## SnGeSe2 in Pmc21
a photovoltaic cell's simulation (drift-diffusion, with HSE06's gap and AMSET on r²SCAN's bands) results
ηPV (450 nm laser illumination): 17.9 %
J–V curve fill factor at a laser wavelength of 450 nm: 77 %
Jsc/Pin (450 nm laser): 363 mA/W
open-circuit voltage (VOC) at a laser wavelength of 450 nm: 0.64 V